DFT results

Q: What does r²SCAN+rVV10 give for C30H22N6 [P-1]?
A: The hole mass (at 3° from c) is 11 m_e and the hole mass (at 14° from [1−10]) is 32 m_e.

Task: estimate the DFT-r2SCAN result for Mg2CoN2 [C2/m].
Answer: hole mass (at 3° from [10−1]) 5.3 m_e, hole mass (at 25° from the normal to the ab plane) 13 m_e and hole mass (along b) 16 m_e